Task: estimate the r2SCAN result for a freestanding sheet of Mo2SSe3 (+0.8% equibiaxial in-plane strain).
Answer: nearest-neighbor distance averaged over all atoms 2.474 Å, geometric thickness (center to center of the outermost atoms) 3.347 Å, minimum first-shell distance around Se 2.531 Å and first-shell Se bond distance (max.) 2.548 Å

Q: What does PBE give for hafnium orthosilicate (No. 82) (using the GeSiO4 cell parameters)?
A: The nearest-neighbor distance averaged over all atoms is 1.681 Å and the ⟨d_NN⟩ (Hf site, 4-fold coordination) is 1.945 Å.

Q: What does PBEsol give for Y3Sc2InN6 (Cm) (-2.25% biaxial strain in the (010) plane, other dimensions held)?
A: The nearest-neighbor distance averaged over all atoms is 2.266 Å, the minimum first-shell distance around In is 2.298 Å and the first-shell In bond distance (max.) is 2.399 Å.

Task: estimate the PBEsol result for NiPtFeMn (No. 47) (+6.75% shear deformation between [100] and [010]).
Answer: nearest-neighbor distance averaged over all atoms 2.498 Å, minimum first-shell distance around Ni 2.498 Å and first-shell Ni bond distance (max.) 2.672 Å

Q: What does rev-vdW-DF2 give for 1T-titanium(IV) selenide (+1.6% (0001) biaxial strain, out-of-plane dimension fixed)?
A: The nearest-neighbor distance averaged over all atoms is 2.568 Å, the minimum first-shell distance around Se is 2.568 Å and the first-shell Se bond distance (max.) is 2.568 Å.

Q: What does PBE give for PdCo3Si4 (No. 146) (+1.5% [0001] uniaxial strain, lateral dimensions fixed)?
A: The nearest-neighbor distance averaged over all atoms is 2.353 Å, the minimum first-shell distance around Co is 2.339 Å and the first-shell Co bond distance (max.) is 2.857 Å.

Q: What does PBEsol give for Sc3InN4 (Cmmm) (+2.4% biaxial strain in the (001) plane, other dimensions held)?
A: The nearest-neighbor distance averaged over all atoms is 2.264 Å, the minimum first-shell distance around N is 2.242 Å and the first-shell N bond distance (max.) is 2.391 Å.

Task: estimate the rev-vdW-DF2 result for Al2TlCAs (No. 99) (using the TlAl2CP cell parameters).
Answer: nearest-neighbor distance averaged over all atoms 2.250 Å and ⟨d_NN⟩ (As site, 4-fold coordination) 2.506 Å

Q: What does PBEsol give for VTaH (No. 8) (-3% (001) biaxial strain, out-of-plane dimension fixed)?
A: The nearest-neighbor distance averaged over all atoms is 1.792 Å, the minimum first-shell distance around H is 1.737 Å and the first-shell H bond distance (max.) is 1.901 Å.

Q: What does PBEsol give for Ga4Se3Te3 (No. 5) (using the Sb4Se3Te3 cell parameters)?
A: The nearest-neighbor distance averaged over all atoms is 2.458 Å and the average distance from the Ga site to its first coordination shell is 2.542 Å.

Q: What does PBE give for InGaAsBi (No. 25) (+2.4% (100) biaxial strain, out-of-plane dimension fixed)?
A: The nearest-neighbor distance averaged over all atoms is 2.700 Å, the minimum first-shell distance around As is 2.614 Å and the first-shell As bond distance (max.) is 2.758 Å.

Q: What does PBEsol give for a freestanding sheet of MoSeTe (+1.2% equibiaxial in-plane strain)?
A: The nearest-neighbor distance averaged over all atoms is 2.594 Å, the geometric thickness (center to center of the outermost atoms) is 3.443 Å, the minimum first-shell distance around Se is 2.540 Å and the first-shell Se bond distance (max.) is 2.540 Å.

Task: estimate the PBEsol result for Cd4ZrCaSb4 (No. 10) (-1.5% (001) biaxial strain, out-of-plane dimension fixed).
Answer: nearest-neighbor distance averaged over all atoms 2.898 Å, minimum first-shell distance around Cd 2.852 Å and first-shell Cd bond distance (max.) 3.135 Å

Q: What does PBEsol give for AlInYN3 (No. 4) (+3.6% shear deformation between [100] and [010])?
A: The nearest-neighbor distance averaged over all atoms is 1.996 Å, the minimum first-shell distance around N is 1.877 Å and the first-shell N bond distance (max.) is 1.922 Å.

Q: What does PBEsol give for LuNi2B2C (I4/mmm) (+3% biaxial strain in the (001) plane, other dimensions held)?
A: The nearest-neighbor distance averaged over all atoms is 1.865 Å, the minimum first-shell distance around Ni is 2.089 Å and the first-shell Ni bond distance (max.) is 2.089 Å.

Task: estimate the rev-vdW-DF2 result for AlBN2 (R3m) (on the lattice of SbBN2).
Answer: nearest-neighbor distance averaged over all atoms 1.709 Å and ⟨d_NN⟩ (Al site, 3-fold coordination) 1.731 Å

Task: estimate the PBE+D3(BJ) result for HAlO2 (Cmc21) (+1.6% biaxial strain in the (010) plane, other dimensions held).
Answer: nearest-neighbor distance averaged over all atoms 1.462 Å, minimum first-shell distance around O 1.009 Å and first-shell O bond distance (max.) 1.965 Å

Task: estimate the PBE result for a freestanding sheet of VSn2Se6.
Answer: nearest-neighbor distance averaged over all atoms 2.605 Å, geometric thickness (center to center of the outermost atoms) 3.293 Å, a 3.666 Å, lattice constant b 20.02 Å and ⟨d_NN⟩ (Sn site, 6-fold coordination) 2.735 Å

Task: estimate the PBE result for a freestanding sheet of PbGeS2Se2 (+2.4% equibiaxial in-plane strain).
Answer: nearest-neighbor distance averaged over all atoms 2.584 Å, geometric thickness (center to center of the outermost atoms) 3.287 Å, minimum first-shell distance around Se 2.592 Å and first-shell Se bond distance (max.) 2.838 Å

Task: estimate the PBEsol result for ZnMgO2 (No. 156) (+3% (11-20) biaxial strain, out-of-plane dimension fixed).
Answer: nearest-neighbor distance averaged over all atoms 2.009 Å, minimum first-shell distance around O 2.001 Å and first-shell O bond distance (max.) 2.033 Å

Q: What does PBEsol give for wurtzite cadmium(II) telluride (No. 186) (+1% (0001) biaxial strain, out-of-plane dimension fixed)?
A: The nearest-neighbor distance averaged over all atoms is 2.830 Å, the minimum first-shell distance around Te is 2.830 Å and the first-shell Te bond distance (max.) is 2.831 Å.

Task: estimate the PBE result for KCuO (F-43m) (on the lattice of KNaO).
Answer: nearest-neighbor distance averaged over all atoms 2.643 Å and ⟨d_NN⟩ (Cu site, 4-fold coordination) 2.643 Å

Q: What does PBE give for Ti3Se2O4 (No. 5) (+3% (001) biaxial strain, out-of-plane dimension fixed)?
A: The nearest-neighbor distance averaged over all atoms is 1.961 Å, the minimum first-shell distance around Se is 2.423 Å and the first-shell Se bond distance (max.) is 2.450 Å.

Q: What does PBEsol give for magnesia (No. 166) (using the MnO cell parameters)?
A: The nearest-neighbor distance averaged over all atoms is 2.185 Å and the ⟨d_NN⟩ (Mg site, 6-fold coordination) is 2.185 Å.